crystal & space group & functional & result \\
\hline
Tl₂ScInSe₄ & P2/m & r2SCAN+rVV10 & formation enthalpy -1.03 eV/atom \\
Mg2PtAgIn2 & F222 & DFT (PBE) & net spin moment 0.00 μB per atom \\
TlSrHfTaO₆ & R3 & r2SCAN meta-GGA & calculated bandgap energy 2.25 eV \\
Cs2PdP2 & Cmcm & HSE06 hybrid DFT & calculated minimum direct energy gap 1.82 eV \\